According to r2SCAN meta-GGA, Zr5Hf4 [I4/mmm] has a minimum Zr–Zr interatomic distance of 3.16 Å and a Hf–Zr nearest-neighbor distance of 3.17 Å.
According to r2SCAN meta-GGA, IrCa3N3 [P63/m] has an absorptive part ε_2 of the interband dielectric function averaged from 800 to 2500 nm of 5.5.
At the r2SCAN+U level, SnCr2ZnO6 [R3] shows a depth of the opposite-spin VBM below the overall VBM of 1.02 eV and an energy of the other spin channel's band edge above the conduction band minimum of 0.13 eV.
According to r2SCAN meta-GGA, Au3CuMg [C2/c] has a PDOS(E_F) of copper 3d orbitals per eV per atom of Cu of 0.094 and a PDOS(E_F) of gold 5d orbitals per eV per atom of Au of 0.065.
At the HSE06 hybrid DFT level, AcB3O6 [Ibam] shows a computed band-gap energy of 6.7 eV.
According to r2SCAN + SOC, OsRuTiGe [F-43m] has an E_g (r2SCAN+SOC) of 0.00 eV.
According to r2SCAN+rVV10, Cs2CuAmBr6 [Fm-3m] has an americium 5f band centre (filled states only, Fermi level at zero) of -0.73 eV, a 4p orbital population per Br atom (occupied states) of 5.5 and a bromine 4p band centre (filled states only, Fermi level at zero) of -3.04 eV.
At the r2SCAN meta-GGA level, ZnAuCuNb [P4mm] shows a Fermi-level DOS including spin-orbit effects of 0.65 per eV per atom.